Crystal, Symmetry, Case, Functional, Remark, Maximum zone-center phonon frequency (no LO-TO splitting) [cm^-1]
orthorhombic indium gallium phosphide In2GaP3, Imm2, -1.6% [010] uniaxial strain, PET-OMAD-S (machine-learned potential), without LO-TO splitting, 361